First-principles data

| crystal | symmetry | theory | number of electrons in occupied 4d states per Cd atom | normalized first moment of the occupied Cd 4d projected density of states about the VBM [eV] | number of electrons in occupied 2p states per C atom | normalized first moment of the occupied C 2p projected density of states about the VBM [eV] | number of electrons in occupied 2p states per O atom | normalized first moment of the occupied O 2p projected density of states about the VBM [eV] |
|---|---|---|---|---|---|---|---|---|
| C26H24CdF2N8O10 | P-1 | r2SCAN+rVV10 | 10 | -5.94 | 2.5 | -5.12 | 4.8 | -3.29 |